Simulation summary

With r2SCAN, we obtain for S on Co sites at the coincidence-matched interface of Ta-terminated WC-type TaN(0001) with B20 CoSi(001) (substitutional on Co (0.5 Å from the interface plane, one solute per 1.54 nm²), 8:21 commensurate cells, misorientation 0°, TaN strains -0.5% and -1.5%) (remark: not checked against measurements; an idealized interface, with no sites tried inside the TaN; r2SCAN probably overstates its magnetism; the host has moments that may be an artifact; the interface was relaxed in a higher electronic state; the solute relaxes over 1 Å off that site) a segregation energy from a substitutional site in bulk CoSi (negative if bound) of -2.77 eV. Calculations on Cu substituting for Si at the coincidence interface of B20 CoSi(001) with Ti-terminated TiN(111) (one solute atom per 1.15 nm², matched at 6:15 surface cells, rotated by 0°, TiN strained by 1.5% and -2.4%) with PBEsol (remark: not checked against measurements; an idealized interface, with no sites tried inside the TiN; the interface was relaxed in a higher electronic state) yield a segregation energy from a substitutional site in bulk CoSi (negative if bound) (most stable site) of -0.59 eV.